Computed values

1. Cl6 In1 Mg1 Sc1 in P-31c, trigonal: r2SCAN+rVV10 average Bader charge of Mg 1.74 e, average Bader charge of Sc 2.02 e, average Bader charge of In 0.86 e, average Bader charge of Cl -0.77 e
2. Am2 Ce1 Po3 in Immm, orthorhombic: r2SCAN+rVV10 Am 5f electron count per atom (filled states) 6.9, barycentre of the filled part of the Am 5f band referenced to the Fermi energy -0.90 eV, Po 6p electron count per atom (filled states) 4.3, barycentre of the filled part of the Po 6p band referenced to the Fermi energy -3.65 eV
3. La12 Mg3 Sc1 in P4/mmm, tetragonal: r2SCAN shortest La–La bond length 3.63 Å, nearest-neighbour La–Mg distance 3.64 Å, nearest-neighbour La–Sc distance 3.65 Å
4. C13H8Cl4N2 in P-1, triclinic: r2SCAN+rVV10 conduction-band effective mass 4.70 m_e
5. Au5 Ga3 Sr2 in P-4m2, tetragonal: r2SCAN ρλ along the worst axis 60.4 ×10⁻¹⁶ Ω m²
6. Ga2 Hg1 S3 Se1 in P1, triclinic: r2SCAN shifted to the HSE06 gap zero-frequency electronic refractive index 2.50, optical dielectric constant 6.25, index of refraction at 589 nm 2.70, long-wavelength Δn 0.063, birefringence at 589 nm 0.090, optical absorption edge at 1 μm⁻¹ (direct transitions only) 2.46 eV
7. Ca5 P3 in P6_3/mcm, hexagonal: r2SCAN ρλ along the worst axis 688 ×10⁻¹⁶ Ω m², transport spin polarization -11 %
8. Ni2 Sc1 Zr1 in Amm2, orthorhombic: r2SCAN unscreened Drude ħω_p 3.91 eV, minimum unscreened ħω_p over polarizations 3.30 eV, lowest plasmon excitation energy 15.08 eV, plasmonic quality factor −ε1/ε2 at 633 nm 0.06, fraction of incident sunlight absorbed by an opaque specimen 41 %, visible light transmittance of a 10 nm film 22 %
9. Mg5 Pd2 Sc4 in P2/m, monoclinic: r2SCAN elastic tensor component C11 90.9 GPa, elastic tensor component C12 29.5 GPa, elastic tensor component C13 35.9 GPa, elastic tensor component C22 72.3 GPa, elastic tensor component C23 42.4 GPa, elastic tensor component C33 105 GPa
10. T2-MgAl2C2 in P-3m1, trigonal: r2SCAN Mg-site Vzz -0.30 ×10²¹ V/m², magnesium electric field gradient (EFG) asymmetry parameter 0.00, Mg quadrupolar coupling constant CQ (absolute value) 1.46 MHz, highest nuclear quadrupole resonance frequency of magnesium 0.439 MHz, Al-site Vzz 2.51 ×10²¹ V/m², aluminum electric field gradient (EFG) asymmetry parameter 0.00
11. Co1 La2 Mg1 Sn1 in P4/mmm, tetragonal: r2SCAN unscreened Drude ħω_p 3.32 eV, minimum unscreened ħω_p over polarizations 2.59 eV, lowest plasmon excitation energy 12.26 eV, fraction of incident sunlight absorbed by an opaque specimen 43 %, visible light transmittance of a 10 nm film 31 %, width of the photon-energy range with hyperbolic dispersion 0.00 eV
12. Pu1 Te6 Tl3 Y2 in C2/m, monoclinic: r2SCAN+rVV10 Tl 6s electron count per atom (filled states) 1.9, occupied Tl 6s band center relative to the valence band maximum -5.07 eV, Tl 6p electron count per atom (filled states) 1.0, Y 4d electron count per atom (filled states) 1.8, Pu 6d electron count per atom (filled states) 2.1, Pu 5f electron count per atom (filled states) 5.4